compound	system	method	shortest S-Ru distance [Å]	Bader charge of the S solute [e]	Voronoi volume of the S solute [Å³]
interstitial S at the asymmetric 70° grain boundary (10 -6 -4 1)/(8 -6 -2 -9) in hcp Ru	site ranked 40 of 76 from the most stable by a learned potential, 0.99 solute atoms per nm²	r2SCAN meta-GGA	2.12	-0.54	11.5